Computed values

near-interface Si_C defect in SiO2/4H-SiC(1-100), site with 1 O and 3 Si neighbors in amorphous SiO2, 0.2 Å away from interface 1 by HSE06 (remark: one site in one model) → net spin moment (charge state -2) 0.00 μB, length of the Si atom's shortest bond, to O (charge state -2) 1.747 Å, intrinsic atomic orbital (IAO) charge of the Si atom (charge state -2) 0.06 e